r²SCAN+rVV10 predicts that C16H13NO5S2Se (#4) has a minimum hydrogen–oxygen bond distance d_min of 1.01 Å, a minimum carbon–hydrogen bond distance d_min of 1.08 Å, a C–C nearest-neighbor distance of 1.35 Å, a minimum carbon–nitrogen bond distance d_min of 1.36 Å, a minimum carbon–oxygen bond distance d_min of 1.36 Å and a minimum oxygen–sulfur bond distance d_min of 1.45 Å.
r²SCAN predicts that IrCu2 (P-3m1) has a Cu–Cu nearest-neighbor distance of 2.50 Å and a minimum iridium–copper bond distance d_min of 2.64 Å.
r²SCAN gives CsV2SbO8 (#14) a minimum vanadium–oxygen bond distance d_min of 1.60 Å, a minimum antimony–oxygen bond distance d_min of 1.97 Å and a minimum cesium–oxygen bond distance d_min of 3.05 Å.
r²SCAN gives Ca5MgCu4 (#12) a Cu–Cu nearest-neighbor distance of 2.48 Å, a minimum magnesium–copper bond distance d_min of 2.57 Å and a minimum calcium–copper bond distance d_min of 2.93 Å.
r²SCAN gives Y4Ru2In5 (P2/m) a minimum yttrium–ruthenium bond distance d_min of 2.76 Å, a minimum ruthenium–indium bond distance d_min of 2.82 Å and an In–In nearest-neighbor distance of 2.98 Å.
r²SCAN predicts that Y3Pd2PtSn3 (#189) has a minimum platinum–tin bond distance d_min of 2.79 Å, a minimum palladium–tin bond distance d_min of 2.82 Å and a minimum yttrium–platinum bond distance d_min of 3.03 Å.
r²SCAN gives CaGe2NbO7 (C2) a minimum germanium–oxygen bond distance d_min of 1.73 Å, a minimum niobium–oxygen bond distance d_min of 1.99 Å and a minimum calcium–oxygen bond distance d_min of 2.28 Å.
r²SCAN+U predicts that LaUTiO6 (P-31c) has a minimum titanium–oxygen bond distance d_min of 1.98 Å, a minimum uranium–oxygen bond distance d_min of 2.15 Å and a minimum lanthanum–oxygen bond distance d_min of 2.47 Å.
r²SCAN gives Sc2VRh5B2 (P4/mbm) a minimum rhodium–boron bond distance d_min of 2.18 Å, a minimum vanadium–rhodium bond distance d_min of 2.63 Å and a minimum scandium–boron bond distance d_min of 2.66 Å.
r²SCAN predicts that HoRu4B4 (#142) has a B–B nearest-neighbor distance of 1.79 Å, a minimum ruthenium–boron bond distance d_min of 2.12 Å and a minimum holmium–ruthenium bond distance d_min of 2.90 Å.
r²SCAN+rVV10 gives Cs2RbInCl6 (#59) a minimum indium–chlorine bond distance d_min of 2.51 Å, a minimum rubidium–chlorine bond distance d_min of 3.07 Å and a minimum cesium–chlorine bond distance d_min of 3.55 Å.
r²SCAN gives LaY5Al4 (#123) a minimum yttrium–aluminum bond distance d_min of 3.11 Å and a La–La nearest-neighbor distance of 3.59 Å.
r²SCAN+rVV10 predicts that KAgTiTe3 (#11) has a minimum titanium–tellurium bond distance d_min of 2.72 Å, a minimum silver–tellurium bond distance d_min of 2.74 Å and a minimum potassium–tellurium bond distance d_min of 3.49 Å.
r²SCAN predicts that Hf3Mn2Rh (#123) has a minimum hafnium–manganese bond distance d_min of 2.70 Å and a minimum hafnium–rhodium bond distance d_min of 2.81 Å.
r²SCAN+rVV10 gives CsLi2As (Pmmn) a minimum lithium–arsenic bond distance d_min of 2.60 Å and a minimum cesium–lithium bond distance d_min of 3.51 Å.
r²SCAN predicts that Cs4V2O7 (#12) has a minimum vanadium–oxygen bond distance d_min of 1.68 Å and a minimum cesium–oxygen bond distance d_min of 2.95 Å.
r²SCAN predicts that alpha-AgF2 (#61) has a minimum silver–fluorine bond distance d_min of 2.09 Å.
r²SCAN predicts that La2MgAg4Ga3 (#115) has a minimum silver–gallium bond distance d_min of 2.55 Å, a minimum magnesium–silver bond distance d_min of 2.69 Å and a minimum lanthanum–gallium bond distance d_min of 3.36 Å.
r²SCAN predicts that MoNi2Rh (#59) has a Ni–Ni nearest-neighbor distance of 2.54 Å, a minimum molybdenum–nickel bond distance d_min of 2.57 Å and a minimum nickel–rhodium bond distance d_min of 2.57 Å.
r²SCAN+rVV10 gives Cd5GeBr12 (#12) a minimum cadmium–bromine bond distance d_min of 2.78 Å and a minimum germanium–bromine bond distance d_min of 2.81 Å.
r²SCAN predicts that Ba2PtCmO6 (#225) has a minimum platinum–oxygen bond distance d_min of 2.00 Å, a Cm–O nearest-neighbor distance of 2.22 Å and a minimum barium–oxygen bond distance d_min of 2.99 Å.
r²SCAN+U predicts that YbFeF6 (#148) has a minimum iron–fluorine bond distance d_min of 1.94 Å and a minimum ytterbium–fluorine bond distance d_min of 2.14 Å.
r²SCAN predicts that Sc6Co2Ru (#71) has a Co–Co nearest-neighbor distance of 2.11 Å, a minimum scandium–cobalt bond distance d_min of 2.52 Å and a minimum scandium–ruthenium bond distance d_min of 2.65 Å.
r²SCAN gives Ac2Zr2O7 (#227) a minimum zirconium–oxygen bond distance d_min of 2.12 Å and a minimum actinium–oxygen bond distance d_min of 2.38 Å.
r²SCAN gives YCoGa (#12) a Co–Co nearest-neighbor distance of 2.34 Å, a minimum cobalt–gallium bond distance d_min of 2.44 Å and a minimum yttrium–cobalt bond distance d_min of 2.63 Å.
r²SCAN predicts that ZrRuRhPt (#47) has a minimum rhodium–platinum bond distance d_min of 2.78 Å and a minimum zirconium–ruthenium bond distance d_min of 2.78 Å.
r²SCAN+U gives Ba3Cu3Sc4O12 (I4/mcm) a minimum copper–oxygen bond distance d_min of 1.95 Å, a minimum scandium–oxygen bond distance d_min of 2.04 Å and a minimum barium–oxygen bond distance d_min of 2.68 Å.
r²SCAN+rVV10 predicts that Na5AsS4Cl2 (#38) has a minimum arsenic–sulfur bond distance d_min of 2.17 Å and a minimum sodium–chlorine bond distance d_min of 2.61 Å.
r²SCAN predicts that Sr8PtP2 (#12) has a minimum strontium–platinum bond distance d_min of 2.99 Å and a minimum strontium–phosphorus bond distance d_min of 3.03 Å.
r²SCAN+rVV10 predicts that Na2Pb3NpS6 (C2/m) has a minimum neptunium–sulfur bond distance d_min of 2.69 Å, a minimum sodium–sulfur bond distance d_min of 2.87 Å and a minimum lead–sulfur bond distance d_min of 2.87 Å.
r²SCAN+rVV10 gives LaO (#176) a minimum lanthanum–oxygen bond distance d_min of 2.36 Å.
r²SCAN+rVV10 gives KCaCu2Cl6 (#2) a minimum copper–chlorine bond distance d_min of 2.18 Å, a minimum calcium–chlorine bond distance d_min of 2.71 Å and a minimum potassium–chlorine bond distance d_min of 3.04 Å.